DFT results

BiAsSe4 (I41/a) by PBEsol -> average DOS within approximately ±0.4 eV of the Fermi level 0.493 states/eV per atom
WTiAl10 (P312), -3% uniaxial strain along [0001], other dimensions held by PBE (remark: doubtful) -> average DOS within approximately ±0.4 eV of the Fermi level 0.464 states/eV per atom
monoclinic In₂BPSb₂ (C2/m) by PBE -> average DOS within approximately ±0.4 eV of the Fermi level 0.369 states/eV per atom
orthorhombic HfWO₄ (Pmn2₁) by PBEsol -> average DOS within approximately ±0.4 eV of the Fermi level 0.349 states/eV per atom
tetragonal Ba₂MnCdO₄ (P4/mmm), (001) biaxial strain, ε = -2.4% by PBEsol -> average DOS within approximately ±0.4 eV of the Fermi level 0.149 states/eV per atom, max. atomic spin moment m_s 2.230 Bohr magnetons, avg. in-plane stress (+ = tension) -5.448 GPa
Au3InBi4 (P-3m1), on the lattice of Au3InSn4 by PBEsol -> average DOS within approximately ±0.4 eV of the Fermi level 0.400 states/eV per atom
monoclinic TaWMo₂Se₈ (Cm), uniaxial strain ∥ [001]: +2.25%, transverse dimensions constant by PBE (remark: doubtful) -> average DOS within approximately ±0.4 eV of the Fermi level 0.262 states/eV per atom
trigonal TaW₂Mo₂C₅ (P3m1), P3m1-type order, 17% pairs of dissimilar atoms by PBE -> average DOS within approximately ±0.4 eV of the Fermi level 0.296 states/eV per atom
hexagonal W₆ZnSiSe₆ (P-6), [0001] axis strained uniaxially by +0.75% by GFN1-xTB (tight binding) -> average DOS within approximately ±0.4 eV of the Fermi level 0.113 states/eV per atom, ΔE vs. the undeformed cell 1.047 meV atom⁻¹, uniaxial stress σ (positive in tension) 2.209 GPa
monoclinic TaSn₃Se₅Te₃ (Pm) by revTPSS -> average DOS within approximately ±0.4 eV of the Fermi level 0.432 states/eV per atom
Ag6MnO4 (P63mc) by PBE (remark: doubtful) -> average DOS within approximately ±0.4 eV of the Fermi level 0.202 states/eV per atom
orthorhombic HfZr₂VO₈ (C222) by PBEsol (remark: doubtful) -> average DOS within approximately ±0.4 eV of the Fermi level 0.279 states/eV per atom, spin polarization ratio near the Fermi energy 98.88 %
Mn5Si3-type Nb₅Si₃, pressurized to 4 GPa by PBE -> average DOS within approximately ±0.4 eV of the Fermi level 0.691 states/eV per atom
trigonal Mo₃ReS₄Se₄ (P3m1) by LDA -> average DOS within approximately ±0.4 eV of the Fermi level 0.251 states/eV per atom, max. atomic spin moment m_s 0.003 Bohr magnetons
tetragonal VNbO₄ (I-4m2), ferromagnetic by PBE -> average DOS within approximately ±0.4 eV of the Fermi level 0.514 states/eV per atom, spin polarization ratio near the Fermi energy 87.03 %, max. atomic spin moment m_s 1.495 Bohr magnetons
Ni2CuAl (P3m1), on the lattice of Ni2CuSn by PBE -> average DOS within approximately ±0.4 eV of the Fermi level 0.725 states/eV per atom